First-principles data

Crystal	Symmetry	Method	Result
CuFeBr4	P-42c	DFT-r2SCAN	formation energy -0.64 eV/atom
KNaO	P4/nmm	DFT-HSE06	formation energy -1.08 eV/atom
K3Cu3AlF12	R-3m	r2SCAN+rVV10	density 3.86 g/cm³; energy above competing phases 35 meV/atom; cohesive energy 4.26 eV/atom
NaMgAlF6	Pc	DFT-r2SCAN	bulk modulus 71 GPa
Cs2Cd3SnAs4	Cm	r2SCAN+rVV10	theoretical band gap 0.00 eV
PH2Cl	P21/c	r2SCAN+D4	magnetic moment 0.00 μB/atom
RbCdI3	Pnma	the learned potential PET-MAD, at its own relaxed structure and not DFT's	volume in a learned potential, at its own relaxed structure 39.97 Å³ per atom; formation energy in a learned potential, at its own relaxed structures -1.110 eV per atom; energy above rivals in a learned potential, at its own relaxed structures 37 meV per atom
CoI2	C2	r2SCAN+U	largest atomic moment 2.59 μB; magnetisation 0.00 T; lead of parallel spins over the best other order -27.3 meV per magnetic atom